{"formula": "TiSrH5", "sg": "Pnma, no. 62", "xc": "HSE06", "maximum absolute local magnetic moment on Ti (atomic-sphere integration) [Bohr magnetons]": 0.48}
{"formula": "PdCoSc3", "sg": "Fmmm, no. 69", "xc": "r²SCAN", "nearest-neighbour bond length d(Sc–Co) [angstrom]": 2.50, "nearest-neighbour Pd–Pd distance [angstrom]": 2.63}
{"formula": "SnSb2O6", "sg": "P-31m, no. 162", "xc": "r²SCAN", "ΔE(VB1–VB2) [eV]": 2.26}
{"formula": "PaCr2BaO8", "sg": "P-1, no. 2", "xc": "HSE06", "calculated energy gap [eV]": 2.13}
{"formula": "K3NiOs2O9", "sg": "P-3m1", "xc": "r2SCAN+U", "nearest-neighbour bond length d(Os–O) [angstrom]": 1.84, "nearest-neighbour bond length d(Ni–O) [angstrom]": 2.07, "nearest-neighbour bond length d(K–O) [angstrom]": 2.73}
{"formula": "Sc3As2Te", "sg": "P63/mmc", "xc": "r²SCAN", "ρλ along the worst axis [×10⁻¹⁶ Ω m²]": 584}
{"formula": "Bi2InPd9", "sg": "P4/mmm, no. 123", "xc": "r²SCAN", "orbital-resolved DOS at EF for Pd 4d (eV⁻¹ per Pd atom)": 0.23, "orbital-resolved DOS at EF for In 5s (eV⁻¹ per In atom)": 0.041, "orbital-resolved DOS at EF for In 5p (eV⁻¹ per In atom)": 0.17, "orbital-resolved DOS at EF for Bi 6s (eV⁻¹ per Bi atom)": 0.040, "orbital-resolved DOS at EF for Bi 6p (eV⁻¹ per Bi atom)": 0.50}
{"formula": "Ga2Pd3Y3", "sg": "Cmcm, no. 63", "xc": "r²SCAN", "mean atomic volume [Å³ per atom]": 20.6}
{"formula": "NpTh2Rb3N6", "sg": "C2/m, no. 12", "xc": "r2SCAN shifted to the HSE06 gap+SOC", "refractive index in the long-wavelength limit": 2.43, "clamped-ion dielectric permittivity ε(∞)": 5.93, "refractive index at 589 nm": 2.70, "zero-frequency electronic birefringence Δn(0)": 0.407, "birefringence at 589 nm": 0.583, "direct absorption onset at α = 1 μm⁻¹ [eV]": 1.97}
{"formula": "Mg30NiTiO32", "sg": "P4/mmm", "xc": "r2SCAN+U shifted to the HSE06 gap", "calculated absorption edge offset above Eg [eV]": 1.35, "direct absorption onset at α = 10 μm⁻¹ [eV]": 3.60, "linear absorption coefficient (direct transitions, 589 nm) [per μm]": 0.00, "ideal solar cell efficiency η (thickness L = 0.5 μm, direct absorption) [%]": 0.7}
{"formula": "Li2Pb3CeSe6", "sg": "C2/m", "xc": "r2SCAN+rVV10", "calculated minimum direct band gap [eV]": 0.55, "calculated SOC-corrected band gap [eV]": 0.47}
{"formula": "Np3BiK4S8", "sg": "R-3m, no. 166", "xc": "r2SCAN+rVV10", "Np spin moment magnitude (with SOC) [Bohr magnetons]": 3.52, "net spin magnetic moment including spin–orbit interaction [μB per formula unit]": 11.61}
{"formula": "Sr3CuAu3", "sg": "C2/m", "xc": "r²SCAN", "Fermi-level density of states [per eV per atom]": 0.52}
{"formula": "half-Heusler NbCoSb", "sg": "F-43m", "xc": "r²SCAN", "orbital-resolved DOS at EF for Nb 4d (eV⁻¹ per Nb atom)": 2.36, "orbital-resolved DOS at EF for Co 3d (eV⁻¹ per Co atom)": 0.80, "orbital-resolved DOS at EF for Sb 5s (eV⁻¹ per Sb atom)": 0.046, "orbital-resolved DOS at EF for Sb 5p (eV⁻¹ per Sb atom)": 0.12}
{"formula": "CuTlNaBr3", "sg": "P21/m, no. 11", "xc": "r2SCAN+rVV10", "hole mass along the b-axis [m_e]": 2.2}
{"formula": "Rh2NiLa2", "sg": "Cmce, no. 64", "xc": "r²SCAN", "volume-normalized absorption cross section of a small nanosphere in water (400–700 nm) [μm²/μm³]": 12, "volume-normalized absorption cross section of a small nanosphere in water (700–1350 nm) [μm²/μm³]": 4.2}